{"formula": "reaction Ru(EtCp)(dmpd)* + O* → Ru(EtCp)* + CH3C(CH2)CHC(CH2)(CH3)O* on Ru(10-15)", "case": "dmpd: 2,4-dimethylpentadienyl", "xc": "harmonic transition-state theory on rev-vdW-DF2", "remark": "this method missed its lab check on barriers; the saddle is only one stage's, and another may be higher; a lower path, on which other bonds change too, may exist; the barrier may be far too high, as the path may not begin at the reactant's lowest pose; DFT didn't follow the whole path", "log10 of the forward rate coefficient in s⁻¹ per surface site at 200 °C, for unit coverages of the reactants": -23.1, "log10 of the forward rate coefficient in s⁻¹ per surface site at 300 °C, for unit coverages of the reactants": -16.9, "log10 of the forward rate coefficient in s⁻¹ per surface site at 400 °C, for unit coverages of the reactants": -12.5, "common logarithm of the rate constant of the back reaction in s⁻¹ per site, at 300 °C and unit coverages": -21.6}